Simulation summary

| Formula | Space group | Functional | Result |
|---|---|---|---|
| La2RhAuZn | P2_1/m, No. 11 | r2SCAN | spectral extent of optical hyperbolicity 0.00 eV; average interband contribution to Im(ε) in the 800–2500 nm range 42 |
| Hf3Bi | Cmcm | r2SCAN | Drude plasma frequency 3.18 eV; Fermi-surface rms average of vF 3.24 ×10⁵ m/s; product of resistivity and mean free path 16.8 ×10⁻¹⁶ Ω m²; lowest plasma frequency ωp 3.01 eV; maximum plasma frequency 3.37 eV; resistivity scaling figure of merit ρλ for the best axis 15.1 ×10⁻¹⁶ Ω m² |